Simulation summary

Within DFT-LDA, ZnSiCS in R3m is found to have a computed direct band gap of 1.957 eV.